DFT results

Ba₃InRu₂O₉ (space group P6₃/mmc) by r²SCAN => 4d orbital population per Ru atom (occupied states) 5.7, Ru 4d-band center vs. VBM (occupied states) -4.41 eV, 2p orbital population per O atom (occupied states) 5.0, O 2p-band center vs. VBM (occupied states) -3.45 eV
Ca₃Bi₂Te₆ (space group R3̄m) by r2SCAN+rVV10 => 6s orbital population per Bi atom (occupied states) 2.0, Bi 6s-band center vs. VBM (occupied states) -10.79 eV, 6p orbital population per Bi atom (occupied states) 2.5, 5s orbital population per Te atom (occupied states) 1.9, Te 5s-band center vs. VBM (occupied states) -10.61 eV, 5p orbital population per Te atom (occupied states) 4.9
Ag2HgGeTeSe3 (space group Cm) by r2SCAN+rVV10 => 4d orbital population per Ag atom (occupied states) 9.8, occupied Ag 4d band center relative to the Fermi level -3.81 eV, 5d orbital population per Hg atom (occupied states) 10, occupied Hg 5d band center relative to the Fermi level -7.13 eV, 4s orbital population per Ge atom (occupied states) 1.3, occupied Ge 4s band center relative to the Fermi level -10.02 eV
Cs₃EuF₆ (space group R3̄m) by r²SCAN => 2p orbital population per F atom (occupied states) 5.7, F 2p-band center vs. VBM (occupied states) -2.54 eV
Y6SnP2Te3 (space group C2/m) by r2SCAN+rVV10 => 4d orbital population per Y atom (occupied states) 2.1, 5s orbital population per Sn atom (occupied states) 1.3, occupied Sn 5s band center relative to the Fermi level -7.49 eV, 5p orbital population per Sn atom (occupied states) 3.2, occupied Sn 5p band center relative to the Fermi level -1.75 eV, 3p orbital population per P atom (occupied states) 4.0
LaPd6Sb4 (space group P-6m2) by r²SCAN => 5s orbital population per Sb atom (occupied states) 1.6, occupied Sb 5s band center relative to the Fermi level -10.24 eV, 5p orbital population per Sb atom (occupied states) 3.4, occupied Sb 5p band center relative to the Fermi level -4.06 eV
SnNbF7 (space group P21/m) by r2SCAN+rVV10 => 5s orbital population per Sn atom (occupied states) 1.8, Sn 5s-band center vs. VBM (occupied states) -2.43 eV, 5p orbital population per Sn atom (occupied states) 0.7, Sn 5p-band center vs. VBM (occupied states) -4.28 eV, 4d orbital population per Nb atom (occupied states) 2.2, Nb 4d-band center vs. VBM (occupied states) -5.48 eV
FrTaCl6 (space group C2/c) by r2SCAN+rVV10 => 5d orbital population per Ta atom (occupied states) 3.2, 3p orbital population per Cl atom (occupied states) 5.4, Cl 3p-band center vs. VBM (occupied states) -1.45 eV
Ba₃In₂Ge₄ (space group C2/m) by r²SCAN => 5p orbital population per Ba atom (occupied states) 5.9, occupied Ba 5p band center relative to the Fermi level -13.90 eV, 5s orbital population per In atom (occupied states) 1.3, occupied In 5s band center relative to the Fermi level -5.77 eV, 5p orbital population per In atom (occupied states) 2.4, occupied In 5p band center relative to the Fermi level -2.76 eV
BiTiS₂ (space group R3̄m) by r²SCAN => 3p orbital population per S atom (occupied states) 4.6, occupied S 3p band center relative to the Fermi level -4.03 eV
Ti₃FePt₁₂ (space group P4/mmm) by r²SCAN => 3d orbital population per Ti atom (occupied states) 2.7, occupied Ti 3d band center relative to the Fermi level -3.30 eV, 3d orbital population per Fe atom (occupied states) 6.3, occupied Fe 3d band center relative to the Fermi level -4.42 eV, 5d orbital population per Pt atom (occupied states) 9.0, occupied Pt 5d band center relative to the Fermi level -3.93 eV
MnFe₂Al₃ (space group Pmmm) by r²SCAN => 3d orbital population per Mn atom (occupied states) 5.9, occupied Mn 3d band center relative to the Fermi level -2.40 eV, 3d orbital population per Fe atom (occupied states) 6.8, occupied Fe 3d band center relative to the Fermi level -2.66 eV, 3p orbital population per Al atom (occupied states) 2.5, occupied Al 3p band center relative to the Fermi level -4.01 eV
RbCdVBr6 (space group C2) by r2SCAN+U+rVV10 => 4p orbital population per Rb atom (occupied states) 6.0, Rb 4p-band center vs. VBM (occupied states) -9.40 eV, 4d orbital population per Cd atom (occupied states) 10, Cd 4d-band center vs. VBM (occupied states) -7.18 eV, 3d orbital population per V atom (occupied states) 3.4, V 3d-band center vs. VBM (occupied states) -1.53 eV
MoRhPt4 (space group C2/m) by r²SCAN => 4d orbital population per Mo atom (occupied states) 5.1, occupied Mo 4d band center relative to the Fermi level -3.32 eV, 4d orbital population per Rh atom (occupied states) 8.2, occupied Rh 4d band center relative to the Fermi level -2.89 eV, 5d orbital population per Pt atom (occupied states) 8.9, occupied Pt 5d band center relative to the Fermi level -3.91 eV
La₃Pt₈Al (space group R3m) by r²SCAN => 3p orbital population per Al atom (occupied states) 1.8, occupied Al 3p band center relative to the Fermi level -3.51 eV
Ti₆MoGa (space group P6̄m2) by r²SCAN => 3d orbital population per Ti atom (occupied states) 2.9, occupied Ti 3d band center relative to the Fermi level -1.45 eV, 4d orbital population per Mo atom (occupied states) 5.5, occupied Mo 4d band center relative to the Fermi level -1.94 eV, 4s orbital population per Ga atom (occupied states) 1.2, occupied Ga 4s band center relative to the Fermi level -7.06 eV
SrZnNpO₅ (space group C2/c) by r2SCAN+U => 2p orbital population per O atom (occupied states) 4.8, O 2p-band center vs. VBM (occupied states) -2.18 eV
ordered RuAs₀.₅P₁.₅ (space group Pm) by r²SCAN => 4d orbital population per Ru atom (occupied states) 7.3, Ru 4d-band center vs. VBM (occupied states) -2.72 eV, 4s orbital population per As atom (occupied states) 1.6, As 4s-band center vs. VBM (occupied states) -11.03 eV, 4p orbital population per As atom (occupied states) 3.3, As 4p-band center vs. VBM (occupied states) -3.67 eV
LiGaNpCl₆ (space group P4₂nm) by r2SCAN+U => 3p orbital population per Cl atom (occupied states) 5.4, Cl 3p-band center vs. VBM (occupied states) -2.66 eV
Pr₄Ni₇In₈ (space group Cmmm) by r²SCAN => 5d orbital population per Pr atom (occupied states) 2.3, occupied Pr 5d band center relative to the Fermi level -2.31 eV, 3d orbital population per Ni atom (occupied states) 8.9, occupied Ni 3d band center relative to the Fermi level -1.73 eV, 5s orbital population per In atom (occupied states) 1.1, occupied In 5s band center relative to the Fermi level -5.92 eV
AgAuZn (space group Cm) by r²SCAN => 4d orbital population per Ag atom (occupied states) 9.9, occupied Ag 4d band center relative to the Fermi level -5.10 eV, 5d orbital population per Au atom (occupied states) 9.8, occupied Au 5d band center relative to the Fermi level -4.87 eV, 3d orbital population per Zn atom (occupied states) 10, occupied Zn 3d band center relative to the Fermi level -7.80 eV
CsCl-type YbRu by r²SCAN => 5d orbital population per Yb atom (occupied states) 2.0, occupied Yb 5d band center relative to the Fermi level -2.05 eV, 4f orbital population per Yb atom (occupied states) 13.3, occupied Yb 4f band center relative to the Fermi level -1.44 eV, 4d orbital population per Ru atom (occupied states) 7.5, occupied Ru 4d band center relative to the Fermi level -1.58 eV
Ba₈RhAs₃Cl₄ (space group R3̄m) by r2SCAN+rVV10 => 4p orbital population per As atom (occupied states) 5.0, As 4p-band center vs. VBM (occupied states) -0.40 eV, 3p orbital population per Cl atom (occupied states) 5.8, Cl 3p-band center vs. VBM (occupied states) -4.64 eV
VNi₇As₂ (space group I4/mmm) by r²SCAN => 4p orbital population per As atom (occupied states) 3.9, occupied As 4p band center relative to the Fermi level -5.32 eV